gaseous BMe3(NHMe2), name: (dimethylamine)trimethylboron
functional: ωB97X-D3(BJ)
net atomic charge of boron in the Hirshfeld scheme: 0.05 e
Hirshfeld group charge of each methyl ligand: -0.15 e
q_Hirshfeld(NHMe₂): 0.39 e